Simulation summary

At the r²SCAN level, tetragonal ZnBe4S5 (I-4m2) shows a mean atomic volume of 15 A^3/atom.
At the MACE-MPA-0 (machine-learned potential) level, trigonal BiMgKI6 (P312) shows a mean atomic volume of 47 A^3/atom.
At the r²SCAN level, orthorhombic Ru5Nb2Ta2 (Immm) shows a mean atomic volume of 16 A^3/atom.
According to PBEsol, cubic Pd2Sc (Fd-3m) (remark: doubtful: two programs disagree under PBEsol) has a mean atomic volume of 17 A^3/atom.
At the SG4 level, Zr4GaSnC2 (P-6m2) shows a mean atomic volume of 17 A^3/atom.
According to PBEsol, In3GaAs2Sb2 (P3m1) has a mean atomic volume of 30 A^3/atom.
At the PBEsol level, trigonal NaKCsSb (P-3m1) shows a mean atomic volume of 40 A^3/atom.
At the PBEsol level, monoclinic Ag3Cl5 (C2/m) (+1% axial strain in the [010] direction) shows a mean atomic volume of 24 A^3/atom.
At the r²SCAN level, monoclinic HgLi2GeS3Se (Cm) shows a mean atomic volume of 22 A^3/atom.
At the PBEsol level, rhombohedral Zn5Mg2S4Se3 (R3m) shows a mean atomic volume of 22 A^3/atom.
At the vdW-DF level, hexagonal TiClI3 (P63mc) shows a mean atomic volume of 46 A^3/atom.
At the rev-vdW-DF2 level, trigonal Ga2B2N3As (P3m1) shows a mean atomic volume of 13 A^3/atom.
At the r²SCAN level, rhombohedral Ga5N2PAs2 (R3m) (biaxially strained by -1.6% in the (0001) plane) shows a mean atomic volume of 17 A^3/atom.
At the r2SCAN+D3(BJ) level, C6H5IN2 (P-1) shows a mean atomic volume of 13 A^3/atom.
According to r²SCAN, rhombohedral IrMg3O6 (R-3) (biaxially strained by -2% in the (0001) plane) has a mean atomic volume of 11 A^3/atom.
At the PBEsol level, cubic CdCu7 (Fm-3m) (at 5 GPa) shows a mean atomic volume of 12 A^3/atom.